When Cu incorporated on the Zn sublattice next to In incorporated on the Zn sublattice in wurtzite zinc(II) oxide (charge +1, spin 1/2, about C1 symmetry, nucleus: Cu with 4 O at 1.91 to 2.14 Å, part of the defect and with the most spin) is calculated with DD-PBE0 on HSE06 geometries (remark: transition-metal guests' couplings missed their lab check; the orbital term is left out, and may be large), the anisotropic part (A∥ − A<sub>iso</sub>)/2 of the ⁶³Cu hyperfine interaction is -282 MHz.

We ran r2SCAN on HSE06 geometries on substitutional Cu in germanium-I (at the measured lattice, charge -2, spin 1/2, about Cs symmetry, nucleus: Cu with 4 Ge at 2.30 to 2.35 Å, part of the defect, 2.35 Å from the atom with the most spin) (remark: transition-metal guests' couplings missed their lab check; probably depends on the cell's size; sensitive to the k-mesh; rough, as it's sensitive to the k-mesh; the orbital term is left out, and may be large) and found that its anisotropic part (A∥ − A<sub>iso</sub>)/2 of the ⁶³Cu hyperfine interaction is 49.1 MHz.